Computed values

At the r²SCAN level, Hg$_{2}$Cd$_{5}$STe$_{6}$ in Cm, #8 (-2.4% biaxial strain in the (001) plane) shows a strain energy of 6.744 meV per atom and an average in-plane normal stress (+ tensile, − compressive) of -1.283 GPa.
At the HSE06 level, Ca$_{4}$AsSe$_{2}$Cl in I4/mmm, #139 shows a calculated E$_{g}$ (direct) of 2.341 eV, an isotropic shear modulus μ (Hill approximation) of 30.57 GPa, an E$_{Hill}$ of 74.55 GPa, a single-crystal elastic constant C11 of 108.1 GPa, a single-crystal elastic constant C12 of 19.59 GPa and a single-crystal elastic constant C13 of 18.88 GPa.
According to PBEsol, Ga$_{8}$As$_{7}$Sb in R3, #146 (on the lattice of In8As7Sb) has a mean nearest-neighbor separation of 2.526 Å and a mean distance d$_{avg}$ of the 4 nearest atoms from the Ga site of 2.665 Å.
According to TPSS, Ir$_{6}$VSc in P4/mmm, #123 (+2.25% shear strain between [100] and [001]) has a density of states within about 0.2 eV of the Fermi energy of 0.761 states/eV per atom.
At the r2SCAN0 level, FeBaS$_{2}$O$_{8}$ in P$\bar{3}$m1, #164 shows a magnetic moment of 0.33 μB per atom.
According to PBEsol+SOC, Cr$_{2}$HfN in Cmmm, #65 has a density of states within about 0.2 eV of the Fermi energy of 0.955 states/eV per atom.
At the MACE-MPA-0 (machine-learned potential) level, Ca$_{4}$O$_{2}$TeSe in Amm2, #38 shows a lowest zone-centre optic mode frequency (negative when imaginary) of 27.01 cm-1.
At the PET-OMat-S (machine-learned potential) level, NbTaZnSb$_{3}$ in I2$_{1}$2$_{1}$2$_{1}$, #24 shows an isotropic shear modulus μ (Hill approximation) of 77.93 GPa, an E$_{Hill}$ of 190.7 GPa, a ν$_{H}$ of 0.224, a longitudinal wave velocity of the polycrystalline aggregate of 4.796 km/s, a transverse acoustic velocity v$_{T}$ in polycrystalline form of 2.862 km/s and a θ$_{D}$ from elastic constants of 344.6 K.
At the r²SCAN level, YGe3 in Cmcm shows a length of lattice vector a of 4.016 Å, a unit-cell edge length b of 21.09 Å, a c-axis length of 3.904 Å, a D$_{calc}$ of 6.165 g cm⁻³, a mean nearest-neighbor separation of 2.606 Å and a smallest first-neighbour distance of yttrium of 2.965 Å.
According to rev-vdW-DF2, SnS2 in P21/c (-3% biaxial strain in the (100) plane) has a V/N of 25.5 Å³/atom.
According to SevenNet-0 (machine-learned potential), CoPt4Ni3 in I4/mmm has a V/N of 13.4 Å³/atom.
At the PBEsol level, PtCr$_{3}$ in Pm$\bar{3}$m, #221 shows an E$_{f}$ of 0.02 eV atom⁻¹.
According to PBEsol, D022 VAl3 in I4/mmm (+2% biaxial strain in the (110) plane) has a density of states within about 0.2 eV of the Fermi energy of 0.262 states/eV per atom, an average Fermi velocity of 1.981 10⁵ m/s, a strain energy of 11.21 meV per atom and an average in-plane normal stress (+ tensile, − compressive) of 6.028 GPa.
At the PBEsol level, Co$_{10}$MoTa in R$\bar{3}$, #148 shows a V/N of 11.1 Å³/atom.
According to HSE06, GaAlCu$_{2}$SSe$_{3}$ in P1, #1 has a calculated VBM–CBM gap of 1.99 eV.
According to r2SCAN+D3(BJ), SiHBr3 in P63 (at 2 GPa) (remark: without LO-TO splitting) has a highest phonon wavenumber at q = 0 (without LO–TO splitting) of 2356 cm-1.